Computed values

Calculations on In3GaSe2S2 in Pm, no. 6 with HSE06+D3(BJ)-ATM (remark: doubtful: it includes the strain energy of another functional's geometry) yield a mixing enthalpy with respect to Pm In3GaSe4 and Pm In3GaS4 of 5.879 meV atom⁻¹.